Computed values

[DFT-HSE06] Ba₂AcRhO₆ in C2/m, #12: calculated band gap = 0.97 eV
[DFT-HSE06] RbMn3FeO8 in Cm: calculated band gap = 2.67 eV
[DFT-HSE06] CoAmO₃ in C2/m, #12: calculated band gap = 2.45 eV
[DFT-HSE06] CsHSO₄ (cesium hydrogen sulfate) in P2₁/c, #14: calculated band gap = 7.45 eV
[DFT-HSE06] (NH₄)₂Fe₃(P₂O₇)₂·2H₂O in P2₁/c, #14: calculated band gap = 3.97 eV
[DFT-HSE06] C12H8Br2N2O2 in P21/c: calculated band gap = 3.00 eV
[DFT-r2SCAN] Na₃Ce₂HfS₆ in C2/m, #12: calculated band gap = 0.00 eV
[DFT-HSE06] Rb₂CuAmCl₆ in C2/m, #12: calculated band gap = 1.12 eV
[GW (G0W0@r²SCAN)] RbSH (rubidium hydrosulfide) in P2₁/m, #11: calculated band gap = 5.83 eV
[DFT-HSE06] RbCrUO₆ in P2₁/c, #14: calculated band gap = 3.51 eV
[DFT-HSE06] Mn₂Hf₃S₈ in C2/m, #12: calculated band gap = 1.62 eV
[DFT-HSE06] CuNO₃ (copper(I) nitrate) in R3̄c, #167: calculated band gap = 1.58 eV